* Li$_4$HF$_3$ (Pm$\bar{3}$m, No. 221), O incorporated on the F sublattice, site fraction 1/12: DFT-PBEsol substitution energy 3.89 eV